## trigonal SrLaAg<sub>2</sub>Ge<sub>2</sub> (P-3m1)
PBEsol results
remark: doubtful: it relaxed to a cell whose proportions differ from the given one's by over 8%
enthalpy of formation: -0.57 eV atom⁻¹